DFT results

| Compound | Symmetry | Functional | Result |
|---|---|---|---|
| Fr2EuAgBr6 | Fm-3m | r2SCAN+rVV10 | Fermi-level DOS projected onto Ag 4d orbitals (per eV per Ag atom) 0.48; Fermi-level DOS projected onto Eu 5d orbitals (per eV per Eu atom) 0.027; Fermi-level DOS projected onto Eu 4f orbitals (per eV per Eu atom) 2.25; Fermi-level DOS projected onto Br 4p orbitals (per eV per Br atom) 0.21 |
| V12Ga3Sn | Pmmm | r2SCAN | mean Bader basin volume V_Bader of V 12.6 Å^3; mean Bader basin volume V_Bader of Ga 17.7 Å^3; mean Bader basin volume V_Bader of Sn 21.9 Å^3 |